DFT results

At the mBEEF level, V3Cu [Cmmm] shows an average DOS within approximately ±0.2 eV of the Fermi level of 0.908 states/eV per atom and a ⟨vF⟩ of 3.325 10⁵ m/s.
According to DFT (r2SCAN), CaZnBi [I4/mmm, No. 139] has an average DOS within approximately ±0.2 eV of the Fermi level of 0.258 states/eV per atom.
At the BEEF-vdW level, InGeTe2 [R-3m] (+3% biaxial strain in the (0001) plane, other dimensions held) shows an average DOS within approximately ±0.2 eV of the Fermi level of 0.533 states/eV per atom, a ⟨vF⟩ of 6.138 10⁵ m/s, a strain energy Es of 13.16 meV atom⁻¹ and a mean biaxial stress (tension positive) of 2.170 GPa.
According to hybrid DFT (HSE06), orthorhombic SrCuO2 (pressurized to 7.5 GPa) has an average DOS within approximately ±0.2 eV of the Fermi level of 0.126 states/eV per atom.
At the WC level, InBSb2 [P-4m2, No. 115] shows an average DOS within approximately ±0.2 eV of the Fermi level of 0.122 states/eV per atom.
According to LDA+SOC, TaNbCN [Imm2, No. 44] (at the lattice parameters of TaMoCN) has an average DOS within approximately ±0.2 eV of the Fermi level of 0.556 states/eV per atom and a ⟨vF⟩ of 3.309 10⁵ m/s.
According to DFT-PBEsol, SrRhGe3 [I4mm, No. 107] (pressurized to 10 GPa) has an average DOS within approximately ±0.2 eV of the Fermi level of 0.318 states/eV per atom.
At the DFT-PBEsol level, Hf3ZrCN3 [Immm, No. 71] shows an average DOS within approximately ±0.2 eV of the Fermi level of 0.263 states/eV per atom, a shear modulus (VRH average) of 179.6 GPa, a Young's modulus E in the Hill approximation of 441.4 GPa, a Poisson's ratio νH in the Hill approximation of 0.229, a polycrystalline longitudinal sound velocity of 6.510 km s⁻¹ and a vt (polycrystal) of 3.860 km s⁻¹.
According to PBEsol+SOC, CoFeB2 [Amm2, No. 38] has an average DOS within approximately ±0.2 eV of the Fermi level of 0.661 states/eV per atom, a max. atomic spin moment ms of 0.965 μB and a maximum absolute local orbital moment of 0.025 μB.
At the HSE12s level, Pt3Ag2Cu [P-3m1, No. 164] (-1% [11-20] uniaxial strain) shows an average DOS within approximately ±0.2 eV of the Fermi level of 0.305 states/eV per atom, a strain energy Es of 1.195 meV atom⁻¹ and a stress along the uniaxial loading direction (positive for tension) of -2.566 GPa.
According to vdW-DF3-opt2, TiCrC2 [R3m] has an average DOS within approximately ±0.2 eV of the Fermi level of 0.081 states/eV per atom.
According to hybrid DFT (HSE06), Pb2CaAsBr2Cl [P4/mmm, No. 123] (at the lattice parameters of Pb2CaSbBr2Cl) has an average DOS within approximately ±0.2 eV of the Fermi level of 0.052 states/eV per atom.
At the LDA (VWN) level, PtTe2 [P-3m1] shows an average DOS within approximately ±0.2 eV of the Fermi level of 0.468 states/eV per atom.
At the DFT (r2SCAN) level, VRh [Pmma, No. 51] shows an average DOS within approximately ±0.2 eV of the Fermi level of 1.336 states/eV per atom and a ⟨vF⟩ of 2.861 10⁵ m/s.
At the r²SCAN+rVV10 level, TiHfAu [P-3m1, No. 164] shows an average DOS within approximately ±0.2 eV of the Fermi level of 0.993 states/eV per atom.
At the LAK level, Rb2NaBeF6 [Fm-3m] (remark: doubtful: the average over energy may be far from the value at the Fermi level itself, and can even change the other way) shows an average DOS within approximately ±0.2 eV of the Fermi level of 1.365 states/eV per atom.